r2SCAN gives Mn on Ga's site in GaAl7N8 (space group Cm) (an ordered alloy) a Mn local moment for q = 0 (PAW sphere) of 3.57 Bohr magnetons and a Mn local moment for q = -1 (PAW sphere) of 4.26 Bohr magnetons.